{"compound": "ThCo2Si2", "space_group": "I4/mmm", "method": "DFT-PBEsol", "lowest optical phonon at the zone centre (negative if imaginary) [cm⁻¹]": 143.1}
{"compound": "Ti₃Cu₂Al", "space_group": "Pmmn, orthorhombic", "method": "EAM (force field)", "remark": "doubtful: it relaxed to a cell whose proportions differ from the given one's by over 8%", "lowest optical phonon at the zone centre (negative if imaginary) [cm⁻¹]": 69.48}
{"compound": "V₃Si₄As₂", "space_group": "C222, orthorhombic", "method": "PET-MAD-S 1.6 (machine-learned potential)", "lowest optical phonon at the zone centre (negative if imaginary) [cm⁻¹]": 150.5}
{"compound": "Ga5As4Sb", "space_group": "R3m", "method": "DFT-PBE", "lowest optical phonon at the zone centre (negative if imaginary) [cm⁻¹]": 36.15}
{"compound": "MnFePdSi", "space_group": "F4̄3m, cubic", "method": "MACE-MPA-0 (machine-learned potential)", "lowest optical phonon at the zone centre (negative if imaginary) [cm⁻¹]": 166.3}
{"compound": "PtNiGeSi", "space_group": "Pmn2₁, orthorhombic", "method": "DFT-PBEsol", "lowest optical phonon at the zone centre (negative if imaginary) [cm⁻¹]": 74.43}
{"compound": "LaSi₂NbO₈", "space_group": "I4̄m2, tetragonal", "method": "DFT-PBE", "lowest optical phonon at the zone centre (negative if imaginary) [cm⁻¹]": 95.78, "mean electronic relative permittivity": 4.625}
{"compound": "LaPd₂Zn", "space_group": "P6₃/mmc, hexagonal", "method": "DFT-PBEsol", "lowest optical phonon at the zone centre (negative if imaginary) [cm⁻¹]": 46.66}
{"compound": "Y2ScInN4", "space_group": "R-3m", "method": "DFT-PBE", "lowest optical phonon at the zone centre (negative if imaginary) [cm⁻¹]": 88.04}
{"compound": "In4AlP2As3", "space_group": "I-4m2", "method": "PET-MAD-S 1.6 (machine-learned potential)", "lowest optical phonon at the zone centre (negative if imaginary) [cm⁻¹]": 46.75}
{"compound": "TaNbN", "space_group": "P4/nmm, tetragonal", "method": "PET-OMat-S (machine-learned potential)", "lowest optical phonon at the zone centre (negative if imaginary) [cm⁻¹]": 87.87}
{"compound": "TaNbCP", "space_group": "P-6m2", "method": "SevenNet-l3i5 (machine-learned potential)", "lowest optical phonon at the zone centre (negative if imaginary) [cm⁻¹]": -100.2}
{"compound": "ordered InSe₀.₇₅S₀.₂₅", "space_group": "C2/m, monoclinic", "method": "PET-OMAD-S+D3(BJ) (machine-learned potential)", "lowest optical phonon at the zone centre (negative if imaginary) [cm⁻¹]": 21.70}
{"compound": "Mn₂CoNiP₂", "space_group": "Pmn2₁, orthorhombic", "method": "MACE-MPA-0 (machine-learned potential)", "lowest optical phonon at the zone centre (negative if imaginary) [cm⁻¹]": 124.9}
{"compound": "HfCo₂Si", "space_group": "P4/mmm, tetragonal", "method": "PET-OMat-S (machine-learned potential)", "lowest optical phonon at the zone centre (negative if imaginary) [cm⁻¹]": 120.4}
{"compound": "TaWGeSi₃", "space_group": "Amm2, orthorhombic", "method": "PET-OMat-S (machine-learned potential)", "lowest optical phonon at the zone centre (negative if imaginary) [cm⁻¹]": 127.5}
{"compound": "CoNiAl2", "space_group": "Pmc21", "method": "EAM (force field)", "remark": "doubtful: it relaxed to a cell whose proportions differ from the given one's by over 8%", "lowest optical phonon at the zone centre (negative if imaginary) [cm⁻¹]": -69.54}
{"compound": "VCoSi", "space_group": "F4̄3m, cubic", "method": "PET-OMat-S (machine-learned potential)", "lowest optical phonon at the zone centre (negative if imaginary) [cm⁻¹]": 296.1}
{"compound": "In5GaAs6", "space_group": "Cm", "method": "PET-OMat-S+D3(BJ) (machine-learned potential)", "lowest optical phonon at the zone centre (negative if imaginary) [cm⁻¹]": 37.12}
{"compound": "TiWAl4", "space_group": "Amm2", "method": "SevenNet-l3i5 (machine-learned potential)", "lowest optical phonon at the zone centre (negative if imaginary) [cm⁻¹]": 147.9}
{"compound": "ordered ZnS₀.₄Te₀.₆", "space_group": "R3m, rhombohedral", "method": "PET-OMat-S+D3(BJ) (machine-learned potential)", "lowest optical phonon at the zone centre (negative if imaginary) [cm⁻¹]": 28.98}
{"compound": "SnPtS₃Se", "space_group": "Pm, monoclinic", "method": "PBE+D3(BJ)", "lowest optical phonon at the zone centre (negative if imaginary) [cm⁻¹]": 97.71}
{"compound": "Al₂InGa₃Sb₆", "space_group": "Cm, monoclinic", "method": "DFT-PBEsol", "lowest optical phonon at the zone centre (negative if imaginary) [cm⁻¹]": 39.88}
{"compound": "RhAuPb₄", "space_group": "I422, tetragonal", "method": "PET-OMAD-S (machine-learned potential)", "lowest optical phonon at the zone centre (negative if imaginary) [cm⁻¹]": 41.50}